We ran rev-vdW-DF2//r2SCAN+rVV10 on the etch step *RuO + *Cl → RuOCl(g) (the Ru is an adatom, and takes Cl from the terrace) on (10-10) surface of ruthenium carrying 1.1 Cl per nm² on the terrace (0.92 nm² slab cell) (remark: not checked against measurements; its electronic state is in doubt; r2SCAN+rVV10's magnetism here may be an artefact) and found that its ΔE_rxn (to adsorbed products) is 0.00 eV and its reaction energy to the adsorbed product in its most stable configuration found is -0.40 eV.

When an O atom (bonded to 4 In; 3.90 Å from the defect) at an O vacancy holding one H (charge +1; as H on metal; the missing O was bonded to 3 In; nearest metals In at 2.1 Å, In at 2.2 Å, In at 2.5 Å, Zn at 3.1 Å and Zn at 3.1 Å) in amorphous InZnO_x (In/Zn = 2/1) is calculated with DFT-r2SCAN (remark: not checked against measurements; a learned potential made the glass; without the cell's charged background, about 0.2 eV higher per unit of positive charge; with the core hole its sign may differ), the initial-state O 1s core-level shift (CLS) from the mean O binding energy in the defect-free film is 0.33 eV and the initial-state ΔBE(O 1s) vs. the same atom without the defect is 0.02 eV.